{"compound": "Sn monomer on bare TiN(100)", "method": "r2SCAN+rVV10", "remark": "the program warned about an electronic state", "nearest-neighbor N distance at the saddle point of the minimum-barrier hop [Å]": 2.51, "transition-state height above the clean surface's topmost atom, for the lowest-barrier hop [Å]": 2.07, "Bader partial charge at the lowest-barrier hop's transition state [e]": 0.10, "magnitude of the adatom's Hirshfeld magnetic moment (spin only) at the easiest hop's transition state [μB]": 0.00}
{"compound": "Rh monomer on bare ZrN(100)", "method": "r2SCAN+rVV10", "remark": "the program warned about an electronic state", "minimum adatom–N distance in the ground-state adsorption geometry [Å]": 1.94, "height h at the preferred adsorption site, above the top atom of the clean surface [Å]": 1.70, "net atomic charge from Bader analysis at the most stable site [e]": -0.71, "size of the adatom's Hirshfeld spin moment at its lowest-energy binding site [μB]": 0.00}